Computed values

- amorphous GaSiSbSe (atomic ratio Ga:Si:Sb:Se = 6:6:25:63): a learned potential ρ 4.730 g/cm3, atomic number density 33.098 atoms/nm³
- amorphous Hf₁₉.₇Si₁₀Zr₃.₇O₆₆.₇: r2SCAN+rVV10 (remark: a learned potential made the glass) ρ 6.79 g/cm3
- amorphous Hf₂₆Si₇.₃O₆₆.₇: r2SCAN+rVV10 (remark: a learned potential made the glass) harmonic phonon specific heat at 100 K 0.126 J/g·K, harmonic phonon specific heat at 150 K 0.187 J/g·K, harmonic phonon specific heat at 200 K 0.236 J/g·K, harmonic phonon specific heat at 250 K 0.274 J/g·K, harmonic phonon specific heat at 300 K 0.304 J/g·K, harmonic phonon specific heat at 400 K 0.343 J/g·K
- amorphous GeSeS (atomic ratio Ge:Se:S = 49:14:37): r2SCAN+rVV10 (remark: a learned potential made the glass) harmonic phonon specific heat at 100 K 0.258 J/g·K, harmonic phonon specific heat at 150 K 0.325 J/g·K, harmonic phonon specific heat at 200 K 0.361 J/g·K, harmonic phonon specific heat at 250 K 0.381 J/g·K, harmonic phonon specific heat at 300 K 0.394 J/g·K, harmonic phonon specific heat at 400 K 0.407 J/g·K
- amorphous Sn₂₆.₅In₅.₇Zn₃.₂O₆₄.₇: r2SCAN+rVV10 (remark: a learned potential made the glass; this method failed its lab check; its conductivities tend to be low) 600 K thermal conductivity by the Allen-Feldman (AF) method 0.936 W m⁻¹ K⁻¹
- amorphous W62Zn38: DFT (r2SCAN) (remark: a learned potential made the glass; some cells are partly ordered; not converged) thermopower S at T = 300 K -1.9 uV/K
- amorphous FeYSi (atomic ratio Fe:Y:Si = 61:21:18): DFT (r2SCAN) (remark: a learned potential made the glass) ρ 5.98 g/cm3
- amorphous Si₂₅.₅La₉.₄O₆₅.₁: a learned potential ρ 3.371 g/cm3, atomic number density 66.158 atoms/nm³, cation coordination number (average) 4.754